compound	space group	case	method	remark	result
α-quartz O₂Si	P3₂21	B on the Si site next to an O monovacancy (BSi–VO), total magnetic moment 1 μB for q = 0 and 0 μB for q = -1	DD-r2SCAN + one-dimensional multiphonon theory with HSE06 coupling	the pair isn't bound at some charges; one vibration describes it poorly; near or past the s-wave limit, so it only shows fast capture; depends on where the coupling is taken; such values missed their lab check badly, and real capture can be far faster	electron capture cross-section σn at room temperature via direct multiphonon emission, defect charge q = 0 before capture 6.5e-18 cm²
β-Ga₂O₃	C2/m	Te on the O site (TeO), 3-coordinate O site, mean O–Ga bond length 1.91 Å, spin-only moments 0 μB (charge +6) and 1 μB (charge +5), charge +6 in a higher-lying local minimum	DD-r2SCAN + one-dimensional multiphonon theory with HSE06 coupling	it has rearranged away from the named sites; the same atoms are lower as another defect; one charge is never the lowest (negative U); an unsure charge correction; from an extrapolated curve; other routes probably dominate; such values missed their lab check badly, and real capture can be far faster	electron capture cross-section σn at room temperature via direct multiphonon emission, defect charge q = +6 before capture 9.3e-19 cm²
GaN	-	W on the Ga site (WGa), total magnetic moment 0 μB for q = +3 and 1 μB for q = +2	r2SCAN + one-dimensional multiphonon theory with HSE06 coupling	from an extrapolated curve; other routes probably dominate; depends on where the coupling is taken; such values missed their lab check badly, and real capture can be far faster	electron capture cross-section σn at room temperature via direct multiphonon emission, defect charge q = +3 before capture 2.3e-17 cm²
monoclinic HfO₂	P2₁/c	Y on the Hf site (YHf), total magnetic moment 2 μB for q = +1 and 1 μB for q = 0	HSE06 + one-dimensional multiphonon theory	the same atoms are lower as another defect; the host also self-traps holes; from an extrapolated curve; such values missed their lab check badly, and real capture can be far faster	direct nonradiative multiphonon hole capture cross section at room temperature, initial charge state 0 6.2e-17 cm²; direct nonradiative multiphonon hole capture cross section at T = 150 K, initial charge state 0 3e-18 cm²; direct nonradiative multiphonon hole capture cross section at T = 450 K, initial charge state 0 2.2e-16 cm²; hole capture coefficient Cp at room temperature by direct multiphonon capture, initial charge state 0 4.1e-10 cm³/s; thermal activation energy of σp near 300 K, hole capture by the defect in charge state 0 0.09 eV
beta-N₄Si₃	-	C interstitial defect (Cᵢ), total spin moment of 1 μB in the -1 charge state and 0 μB in the -2 charge state, with a metastable structure in the -1 charge state	r2SCAN + one-dimensional multiphonon theory with HSE06 coupling	from an extrapolated curve; other routes probably dominate; near or past the s-wave limit, so it only shows fast capture; depends on where the coupling is taken; such values missed their lab check badly, and real capture can be far faster	direct nonradiative multiphonon hole capture cross section at room temperature, initial charge state -2 5.4e-14 cm²
4H-SiC	P63mc	P on Si's site next to interstitial H, on the hexagonal site of Si, net spin 1 μB at charge +1 and 0 μB at charge 0, in a metastable form at charge +1	HISS + one-dimensional multiphonon theory with HSE06 coupling	one charge is never the lowest (negative U); such values missed their lab check badly, and real capture can be far faster	direct nonradiative multiphonon hole capture cross section at room temperature, initial charge state 0 9.4e-16 cm²
cubic In₂O₃	-	Cr on the In site (CrIn), 6-coordinate In site, mean In–O bond length 2.19 Å, spin-only moments 2 μB (charge +1) and 3 μB (charge 0), charge 0 in a higher-lying local minimum	DD-r2SCAN + one-dimensional multiphonon theory with HSE06 coupling	other routes probably dominate; such values missed their lab check badly, and real capture can be far faster	electron capture cross-section σn at room temperature via direct multiphonon emission, defect charge q = +1 before capture 5.5e-18 cm²
sapphire (Al₂O₃)	-	Cr on the Al site (CrAl), total magnetic moment 2 μB for q = +1 and 3 μB for q = 0	r2SCAN + one-dimensional multiphonon theory with HSE06 coupling	from an extrapolated curve; such values missed their lab check badly, and real capture can be far faster	direct nonradiative multiphonon hole capture cross section at room temperature, initial charge state 0 2.2e-16 cm²
InGaZnO4	P2/m	P on O's site, with its cations ordered, on the O site with 3 In + 1 Zn neighbours at a mean 2.12 Å, net spin 1 μB at charge +4 and 0 μB at charge +3	DD-r2SCAN + one-dimensional multiphonon theory with HSE06 coupling	it has rearranged away from the named sites; one charge is never the lowest (negative U); an unsure charge correction; one vibration describes it poorly; from an extrapolated curve; near or past the s-wave limit, so it only shows fast capture; such values missed their lab check badly, and real capture can be far faster	electron capture cross-section σn at room temperature via direct multiphonon emission, defect charge q = +4 before capture 5.3e-13 cm²
Si	-	B interstitial defect (Bᵢ), total magnetic moment 1 μB for q = 0 and 0 μB for q = -1	DD-r2SCAN + one-dimensional multiphonon theory with HSE06 coupling	one charge is never the lowest (negative U); such values missed their lab check badly, and real capture can be far faster	electron capture cross-section σn at room temperature via direct multiphonon emission, defect charge q = 0 before capture 1.5e-14 cm²
zinc-blende SiGe	F-43m	Ga on Si's site next to a vacancy of Si, an ordered alloy, net spin 0 μB at charge -1 and 1 μB at charge -2	HISS + one-dimensional multiphonon theory with HSE06 coupling	the same atoms are lower as another defect; the spin is unsure; a lower electronic state was found; the pair isn't bound at some charges; from an extrapolated curve; other routes probably dominate; such values missed their lab check badly, and real capture can be far faster	electron capture cross-section σn at room temperature via direct multiphonon emission, defect charge q = -1 before capture 1.6e-19 cm²
Ge	-	Zn interstitial defect (Znᵢ), total magnetic moment 0 μB for q = +2 and 1 μB for q = +1	HSE06 + one-dimensional multiphonon theory	other routes probably dominate; such values missed their lab check badly, and real capture can be far faster	direct nonradiative multiphonon hole capture cross section at room temperature, initial charge state +1 1e-20 cm²; direct nonradiative multiphonon hole capture cross section at T = 150 K, initial charge state +1 3.5e-21 cm²; direct nonradiative multiphonon hole capture cross section at T = 450 K, initial charge state +1 1.7e-20 cm²; hole capture coefficient Cp at room temperature by direct multiphonon capture, initial charge state +1 1.9e-13 cm³/s; thermal activation energy of σp near 300 K, hole capture by the defect in charge state +1 0.04 eV
cubic diamond (C)	-	substitutional Os (OsC), total magnetic moment 0 μB for q = 0 and 1 μB for q = -1	HISS + one-dimensional multiphonon theory with HSE06 coupling	from an extrapolated curve; such values missed their lab check badly, and real capture can be far faster	electron capture cross-section σn at room temperature via direct multiphonon emission, defect charge q = 0 before capture 4.8e-15 cm²
CuAu-I ordered In₀.₅Ga₀.₅As	P4̄m2	Ir on the Ga site (IrGa), total magnetic moment 1 μB for q = +1 and 2 μB for q = 0	DD-r2SCAN + one-dimensional multiphonon theory with HSE06 coupling	the spin is unsure; from an extrapolated curve; such values missed their lab check badly, and real capture can be far faster	direct nonradiative multiphonon hole capture cross section at room temperature, initial charge state 0 2.6e-16 cm²